DFT results

According to BEEF-vdW, Ga4As3N [Pm-3m] has a formation energy of 0.3 eV/atom.